DFT results

Compound  Case  Method  Remark  log10 of the elementary-step rate per free surface site in s⁻¹ from the gas at p = 1 Torr and T = 25 °C  log10 of the elementary-step rate per free surface site in s⁻¹ from the gas at p = 1 Torr and T = 250 °C  log10 of the elementary-step rate per free surface site in s⁻¹ from the gas at p = 1 Torr and T = 600 °C  Common logarithm of the rate coefficient in s⁻¹ for crossing the barrier from the adsorbed state at 25 °C  Common logarithm of the rate coefficient in s⁻¹ for crossing the barrier from the adsorbed state at 250 °C  Common logarithm of the rate coefficient in s⁻¹ for crossing the barrier from the adsorbed state at 600 °C
α-cristobalite SiO2(101) at a single-silanol coverage of 4.9 groups/nm²  etch step (*O)SiCl3 + HCl(g) → *OH + SiCl4(g) (HCl breaking the last Si-O back bond; once the site has reacted with 2 HCl), A_cell = 1.63 nm²  transition-state theory on HSE06-D3(BJ)//r2SCAN+rVV10 with a ωB97M-V cluster correction  r2SCAN+rVV10 missed its lab check on barriers  -24.0  -12.8  -6.8  -21.9  -7.5  0.2